HSE06 on r²SCAN geometries run on amorphous-phase InGaZnO4, O atom (bonded to 2 In and 1 Ga; 3.03 Å from the defect) at interstitial H (charge +1; as a hydroxyl; nearest metals Zn at 2.3 Å, In at 2.5 Å, In at 2.6 Å, Ga at 2.8 Å and Zn at 3.0 Å) (remark: such values missed their lab check; a learned potential made the glass) finished: ¹⁷O quadrupole coupling constant (C_Q) = 5.27 MHz
DFT-r2SCAN run on amorphous In-Ga-Zn oxide (In:Ga:Zn = 1:2:1), O atom (bonded to 2 In and 1 Ga at 1.84 to 2.26 Å), defect-free, quenched sample 2 (remark: such values missed their lab check; a learned potential made the glass; the sign means little, as η is near 1) finished: ¹⁷O quadrupole coupling constant (C_Q) = -3.92 MHz, ηQ = 0.98
LAK on r²SCAN geometries run on a-In–Ga–Zn–O with cation ratio In:Ga:Zn = 2:1:3, O atom (bonded to 1 In and 3 Zn; 3.59 Å from the defect) at an O vacancy (charge +2; the missing O was bonded to 1 In, 1 Ga and 2 Zn; nearest metals Zn at 2.1 Å, Zn at 2.2 Å, In at 2.4 Å, Ga at 2.5 Å and In at 3.0 Å) (remark: such values missed their lab check; a learned potential made the glass) finished: ¹⁷O quadrupole coupling constant (C_Q) = -1.40 MHz
HSE06 on r²SCAN geometries run on a-In–Ga–Zn–O with cation ratio In:Ga:Zn = 3:1:2, O atom (bonded to 2 In and 1 Ga; 2.43 Å from the defect) at an O vacancy holding one H (charge -1; as H on metal; the missing O was bonded to 2 In, 1 Ga and 1 Zn; nearest metals Zn at 1.9 Å, Ga at 2.0 Å, In at 2.1 Å, In at 2.4 Å and Ga at 3.4 Å) (remark: such values missed their lab check; a learned potential made the glass; it may ionize in a larger cell; metals trap two of the electrons, and in HSE06 such forms are almost never as stable as charge +1) finished: ¹⁷O quadrupole coupling constant (C_Q) = 5.41 MHz
HSE06 on r²SCAN geometries run on a-In–Ga–Zn–O with cation ratio In:Ga:Zn = 5:1:6, O atom (bonded to 2 In and 2 Zn; 3.21 Å from the defect) at interstitial H (charge +1; as a hydroxyl; nearest metals Zn at 2.6 Å, In at 2.7 Å, In at 2.7 Å, In at 2.9 Å and Zn at 2.9 Å) (remark: such values missed their lab check; a learned potential made the glass) finished: ¹⁷O quadrupole coupling constant (C_Q) = -3.02 MHz
HSE06 on r²SCAN geometries run on amorphous In-Ga-Zn oxide (In:Ga:Zn = 1:3:2), O atom (bonded to 1 In and 2 Ga; 2.48 Å from the defect) at an O vacancy holding one H (charge -1; as H on metal; the missing O was bonded to 1 In, 1 Ga and 2 Zn; nearest metals Zn at 1.4 Å, Ga at 1.6 Å, Zn at 2.3 Å, In at 2.4 Å and Ga at 3.4 Å) (remark: such values missed their lab check; a learned potential made the glass; it may ionize in a larger cell; metals trap two of the electrons, and in HSE06 such forms are almost never as stable as charge +1) finished: ¹⁷O quadrupole coupling constant (C_Q) = 4.92 MHz
LAK on r²SCAN geometries run on amorphous In-Ga-Zn oxide (In:Ga:Zn = 2:1:1), O atom (bonded to 2 In and 1 Zn; 3.95 Å from the defect) at an O vacancy holding one H (charge -1; as H on metal; the missing O was bonded to 1 In, 1 Ga and 1 Zn; nearest metals In at 2.2 Å, In at 2.6 Å, Ga at 3.3 Å, Zn at 3.6 Å and Ga at 3.8 Å) (remark: such values missed their lab check; a learned potential made the glass; it may ionize in a larger cell; metals trap two of the electrons, and in HSE06 such forms are almost never as stable as charge +1; includes a lasting rearrangement of the glass) finished: ¹⁷O quadrupole coupling constant (C_Q) = 4.69 MHz
HSE06 on r²SCAN geometries run on a-In–Ga–Zn–O with cation ratio In:Ga:Zn = 1:1:2, O atom (bonded to 1 In and 3 Zn; 3.29 Å from the defect) at an O vacancy holding one H (charge -1; as H on metal; the missing O was bonded to 1 Ga and 2 Zn; nearest metals Ga at 1.8 Å, Zn at 2.0 Å, Zn at 2.6 Å, Zn at 3.2 Å and Zn at 3.7 Å) (remark: such values missed their lab check; a learned potential made the glass; it may ionize in a larger cell; metals trap two of the electrons, and in HSE06 such forms are almost never as stable as charge +1; includes a lasting rearrangement of the glass) finished: ¹⁷O quadrupole coupling constant (C_Q) = 1.92 MHz
HSE06 on r²SCAN geometries run on a-In-Zn-O (cation ratio In:Zn = 1:3), O atom (bonded to 2 In and 2 Zn; 3.47 Å from the defect) at an O vacancy holding one H (charge +1; as H on metal; the missing O was bonded to 1 In and 3 Zn; nearest metals Zn at 1.7 Å, In at 2.1 Å, Zn at 2.2 Å, Zn at 2.5 Å and Zn at 3.1 Å) (remark: such values missed their lab check; a learned potential made the glass) finished: ¹⁷O quadrupole coupling constant (C_Q) = -2.06 MHz
DFT-r2SCAN run on amorphous In-Zn oxide (In:Zn = 1:5), O atom (neighbours Zn at 1.86 Å (which has 3 O), Zn at 1.89 Å (3 O), Zn at 1.94 Å (5 O); 2.99 Å from the defect) at interstitial H (charge -1; as H on metal; nearest metals Zn at 1.6 Å, Zn at 1.9 Å, Zn at 2.4 Å, Zn at 2.4 Å and Zn at 2.9 Å) (remark: such values missed their lab check; a learned potential made the glass; usually not the lowest form at this charge; the sign means little, as η is near 1) finished: ¹⁷O quadrupole coupling constant (C_Q) = -3.33 MHz, ηQ = 0.92
HSE06 on r²SCAN geometries run on amorphous-phase Ga2O3, O atom (bonded to 3 Ga; 1.58 Å from the defect) at interstitial H (charge -1; as a hydroxyl; nearest metals Ga at 2.6 Å, Ga at 2.6 Å, Ga at 2.8 Å, Ga at 2.8 Å and Ga at 2.9 Å) (remark: such values missed their lab check; a learned potential made the glass; metals trap two of the electrons, and in HSE06 such forms are almost never as stable as charge +1) finished: ¹⁷O quadrupole coupling constant (C_Q) = 3.52 MHz
HSE06 on r²SCAN geometries run on a-In–Ga–Zn–O with cation ratio In:Ga:Zn = 4:2:3, O atom (bonded to 3 In at 2.12 to 2.21 Å), defect-free, melt-quenched sample 6 (remark: such values missed their lab check; a learned potential made the glass) finished: ¹⁷O quadrupole coupling constant (C_Q) = 4.34 MHz
DFT-r2SCAN run on amorphous In-Ga-Zn oxide (In:Ga:Zn = 1:3:6), O atom (bonded to 1 Ga and 3 Zn; 3.39 Å from the defect) at interstitial H (charge +1; as a hydroxyl; nearest metals Zn at 2.2 Å, Zn at 2.4 Å, Zn at 2.4 Å, Ga at 2.6 Å and Zn at 2.8 Å) (remark: such values missed their lab check; a learned potential made the glass; includes a lasting rearrangement of the glass) finished: ¹⁷O quadrupole coupling constant (C_Q) = -3.05 MHz, ηQ = 0.74